{"compound": "monoclinic (P21/c) HfO₂ with La on 6.25% of cation sites and H on 3.12% of anion sites", "system": "fully relaxed, single Hf₃₀La₂O₆₂H₂ SQS", "method": "DFT (PBEsol)", "remark": "not checked against measurements", "calculated bandgap (counting any defect levels) [eV]": 4.03}